monoclinic pentacene (C₂₂H₁₄) in P2₁, N_{C} center, Wyckoff position 2a (0.4, 0.46, 0.58) by r²SCAN+rVV10 with HSE06 band edges => no. of unpaired e⁻ (charge +1) 0.00, no. of unpaired e⁻ (charge 0) 1
cubic Mg₆ZrO₈ in Fm-3m, Mgᵢ center by r²SCAN with HSE06 band edges (remark: further charges may be stable; The perfect crystal gains by a distortion that a defect or a carrier set off in another calculation, so it is probably unstable at 0 K, and these numbers are for the undistorted form) => transition level ε(2+/1+) measured from the VBM 4.74 eV, transition level ε(2+/1+) measured down from the CBM 1.47 eV